First-principles data

HSE06 run on near-interfacial V_O defect with one H atom added, a-Al₂O₃ on a-InGa₃Zn₂O₈, depth in a-Al₂O₃ = 0.7 Å, relative to interface 1 (remark: one site in one model; shallow levels aren't counted; the passivant doesn't stay bonded at the defect; includes a wider rearrangement of the stack) finished: stable charge state across the a-InGa₃Zn₂O₈ band gap = 3 e
HSE06 run on interstitial H near the interface of amorphous HfO2 on amorphous InGa3Zn2O8, 6.0 Å into the amorphous HfO2 from interface 2, bonded to 1 O at charge +1, bonded to 2 Hf at charge -1 (remark: one site in one model; shallow levels aren't counted) finished: stable charge state across the a-InGa₃Zn₂O₈ band gap = 1 e